DFT results

r2SCAN+rVV10 gives a Sb atom occupying a Pt lattice site in PtTl$_{2}$Cl$_{4}$Br$_{2}$ (space group I4/mmm, #139) (sublattice concentration 1/4) a net spin moment of the cell of 0.999 μB and a largest spin moment on one atom of 0.193 μB.
DFT (r2SCAN) predicts that La substituting for Ca in CaMnF6 (space group P312) (1 in 6) has a net spin moment of the cell of 19 μB and a largest spin moment on one atom of 2.727 μB.